cinnabar mercury telluride by HSE03 → photon energy at which the absorption coefficient reaches 10 μm⁻¹ 2.140 eV, R(589 nm) 44.24 %, refractive index at a wavelength of 589 nm 4.948, extinction coefficient k at 589 nm 0.338, refractive index at a wavelength of 193 nm 1.134, extinction coefficient k at 193 nm 1.669 [experiment: HgTe (F-43m): refractive index 3.7]
monoclinic ordered GeS0.5Se0.5Te [P2, no. 3], cell parameters taken from Sn2SSeTe2 by DFT-PBEsol → photon energy at which the absorption coefficient reaches 10 μm⁻¹ 0.875 eV, R(589 nm) 44.85 %, refractive index at a wavelength of 589 nm 2.496, extinction coefficient k at 589 nm 2.425, refractive index at a wavelength of 193 nm 1.419, extinction coefficient k at 193 nm 1.732
trigonal Al6NP4As [P3m1, no. 156] by DFT-HSE06 → photon energy at which the absorption coefficient reaches 10 μm⁻¹ 4.187 eV, R(589 nm) 22.58 %, refractive index at a wavelength of 589 nm 2.809, extinction coefficient k at 589 nm 0.060, refractive index at a wavelength of 193 nm 2.261, extinction coefficient k at 193 nm 2.965
cubic Mg6TiO8 (magnesium titanium oxide) [Fm-3m, no. 225] by DD-RSH-CAM → photon energy at which the absorption coefficient reaches 10 μm⁻¹ 7.970 eV, R(589 nm) 6.202 %, refractive index at a wavelength of 589 nm 1.663, extinction coefficient k at 589 nm 0.000, refractive index at a wavelength of 193 nm 1.832, extinction coefficient k at 193 nm 0.000
trigonal Na2TeF6 [P-31m, no. 162], P-31m-ordered, unlike-pair fraction 33% by DFT-PBEsol → photon energy at which the absorption coefficient reaches 10 μm⁻¹ 2.278 eV, R(589 nm) 21.01 %, refractive index at a wavelength of 589 nm 2.691, extinction coefficient k at 589 nm 0.057, extinction coefficient k at 193 nm 1.273
orthorhombic ScBiO4 (scandium bismuth oxide) [Cmmm, no. 65], biaxially strained by -0.5% in the (010) plane by GW (G₀W₀@HSE06) → photon energy at which the absorption coefficient reaches 10 μm⁻¹ 3.837 eV, R(589 nm) 13.54 %, refractive index at a wavelength of 589 nm 2.165, extinction coefficient k at 589 nm 0.000, refractive index at a wavelength of 193 nm 2.074, extinction coefficient k at 193 nm 0.471
trigonal MgGa2SnO6 (magnesium gallium tin oxide) [P-3m1, no. 164] by GW (G₀W₀@HSE06) → photon energy at which the absorption coefficient reaches 10 μm⁻¹ 5.871 eV, R(589 nm) 8.050 %, refractive index at a wavelength of 589 nm 1.792, extinction coefficient k at 589 nm 0.000, refractive index at a wavelength of 193 nm 1.941, extinction coefficient k at 193 nm 0.193
SiC2N4 [Pn-3m], +2.4% biaxial strain in the (111) plane by DD-PBE0 → photon energy at which the absorption coefficient reaches 10 μm⁻¹ 7.656 eV, R(589 nm) 4.461 %, refractive index at a wavelength of 589 nm 1.536, extinction coefficient k at 589 nm 0.000, refractive index at a wavelength of 193 nm 1.806, extinction coefficient k at 193 nm 0.000
monoclinic ordered SnS0.5Se0.5Te [P2, no. 3] by HLE17 → photon energy at which the absorption coefficient reaches 10 μm⁻¹ 1.062 eV, R(589 nm) 52.45 %, refractive index at a wavelength of 589 nm 2.812, extinction coefficient k at 589 nm 3.021, refractive index at a wavelength of 193 nm 1.308, extinction coefficient k at 193 nm 1.772
Au2GaAsSe4 [I-4], on the lattice of Ag2GaAsSe4 by DFT-PBEsol → photon energy at which the absorption coefficient reaches 10 μm⁻¹ 1.004 eV, R(589 nm) 41.51 %, refractive index at a wavelength of 589 nm 2.801, extinction coefficient k at 589 nm 2.170, refractive index at a wavelength of 193 nm 1.802, extinction coefficient k at 193 nm 2.033
LiAgCrO4 [I-4] by DFT-HSE06 → photon energy at which the absorption coefficient reaches 10 μm⁻¹ 3.466 eV, R(589 nm) 11.41 %, refractive index at a wavelength of 589 nm 2.020, extinction coefficient k at 589 nm 0.000, refractive index at a wavelength of 193 nm 1.921, extinction coefficient k at 193 nm 0.689
rhombohedral CsICl6 [R-3, no. 148], biaxially strained by -1.5% in the (0001) plane by DD-RSH-CAM → photon energy at which the absorption coefficient reaches 10 μm⁻¹ 4.480 eV, R(589 nm) 12.41 %, refractive index at a wavelength of 589 nm 2.088, extinction coefficient k at 589 nm 0.000, refractive index at a wavelength of 193 nm 2.895, extinction coefficient k at 193 nm 0.881
monoclinic ordered Rb2Na0.5Li0.5BP2 [Cm, no. 8] by DFT-PBEsol → photon energy at which the absorption coefficient reaches 10 μm⁻¹ 2.203 eV, R(589 nm) 29.39 %, refractive index at a wavelength of 589 nm 3.355, extinction coefficient k at 589 nm 0.200, refractive index at a wavelength of 193 nm 1.595, extinction coefficient k at 193 nm 1.452
rhombohedral lutetium sulfide (Lu2S3) [R-3m, no. 166] by MS2 → photon energy at which the absorption coefficient reaches 10 μm⁻¹ 3.240 eV, R(589 nm) 20.30 %, refractive index at a wavelength of 589 nm 2.640, extinction coefficient k at 589 nm 0.000, refractive index at a wavelength of 193 nm 2.179, extinction coefficient k at 193 nm 1.579
tetragonal magnesium indium sulfide (MgIn2S4) [I422, no. 97], external pressure of 4 GPa by TM → photon energy at which the absorption coefficient reaches 10 μm⁻¹ 2.776 eV, R(589 nm) 27.15 %, refractive index at a wavelength of 589 nm 3.168, extinction coefficient k at 589 nm 0.146, refractive index at a wavelength of 193 nm 2.150, extinction coefficient k at 193 nm 2.092
monoclinic ScGaCl6 (scandium gallium chloride) [C2, no. 5] by r2SCAN+D3(BJ) → photon energy at which the absorption coefficient reaches 10 μm⁻¹ 4.027 eV, R(589 nm) 10.95 %, refractive index at a wavelength of 589 nm 1.989, extinction coefficient k at 589 nm 0.000, refractive index at a wavelength of 193 nm 2.168, extinction coefficient k at 193 nm 0.721